Computed values

At the r²SCAN with HSE06 band edges level, K at the Ba position in trigonal BaZnO2 (barium zinc oxide) [P3_121, trigonal] (remark: further charges may be stable) shows a number of unpaired electrons in the 0 charge state of 1 and a number of unpaired electrons in the -1 charge state of 0.00.

At the r²SCAN+rVV10 with HSE06 band edges level, S at the O position in orthorhombic V2O5 (vanadium oxide) [Pnma, orthorhombic] (4c position, (x, y, z) = (0.29, 0.25, 0.88)) (remark: further charges may be stable) shows a (4+/0) level relative to the valence band maximum of 2.25 eV and a (4+/0) level's depth below the conduction band minimum of 1.31 eV.

According to HSE06 hybrid DFT, a vacant Ga site complexed with Si at the Ga position in CuAu-I ordered In0.5Ga0.5As [P-4m2, tetragonal] (ordered alloy) (remark: Si_Ga–v_Ga(-2) can rearrange into a lower defect; Si_Ga–v_Ga can rearrange into a lower defect) has a (-/2-) level relative to the valence band maximum of 0.37 eV and a (-/2-) level's depth below the conduction band minimum of 0.26 eV.

At the r2SCAN meta-GGA level, a (010) slab of orthorhombic MgNb2O4 (magnesium niobium oxide) [Pbcm, orthorhombic] (outermost layer a half-occupied layer of Mg, subsurface 2 O, from the bulk band edges) shows a conduction band minimum below the vacuum level of 1.41 eV.

At the r2SCAN meta-GGA level, a (110) slab of orthorhombic Sc-Ru-Ga compound ScRuGa [Imma, orthorhombic] (outermost layer RuGa, subsurface Sc) shows an E_vac − EF of 4.35 eV.

According to r2SCAN meta-GGA, the (0001) surface of SnNb3S6 [P6322] (ending in half a plane of Sn over 3 S) has an E_vac − EF of 4.40 eV.

At the r2SCAN meta-GGA level, a disordered solid solution of Pt3Ge0.75Al0.25 [I4/mcm, tetragonal] (remark: The cell didn't keep the structure that is given, since the atoms of one kind of site moved 0.17 Å together, so its values are those of a distorted form) shows a formation energy per atom of -0.42 eV/atom.

According to r²SCAN+rVV10 with HSE06 band edges, a vacant K site in monoclinic KAgHfTe2Se [P2_1/m, monoclinic] (at the chemical potential limit most favorable to the defect) has an E_form at the VBM (q = 0) of 0.26 eV and an E_form at the VBM (q = -1) of 0.29 eV.

According to HSE06 hybrid DFT, a (01-12) slab of rhombohedral GaCr3HfSe8 (gallium chromium hafnium selenide) [R3m, rhombohedral] (outermost layer 2 Se, subsurface CrSe2, from the bulk band edges) has an ionization energy of 5.93 eV.

At the r²SCAN+rVV10 with HSE06 band edges level, a vacant O site in triclinic C16H10Cl4O6Zn [P-1, triclinic] (2i, frac. coords. 0.17 0.54 0.57, atomic μ fixed by the host's decomposition phases) (remark: Its formation energy is below zero at every Fermi level, so either the crystal takes up this defect in bulk, or a competing phase that would limit it isn't listed) shows an E_form at the VBM (q = 0) of -0.32 eV.

At the HSE06 hybrid DFT level, N at the O position in monoclinic RbTaO3 (Wyckoff 4i, at 0.12 0 0.45 in direct coordinates) (remark: further charges may be stable) shows a (3+/2+) level relative to the valence band maximum of 1.81 eV, a (3+/2+) level's depth below the conduction band minimum of 3.32 eV, a (2+/+) level relative to the valence band maximum of 1.86 eV, a (2+/+) level's depth below the conduction band minimum of 3.27 eV, a (+/-) level relative to the valence band maximum of 1.98 eV and a (+/-) level's depth below the conduction band minimum of 3.15 eV.

According to r²SCAN+U, the (111) surface of Ni2SiO4 [Fd-3m] (ending in half a plane of Ni over 4 O) has an out-of-plane displacement of outer nickel atoms (positive away from the slab centre) of -0.43 Å.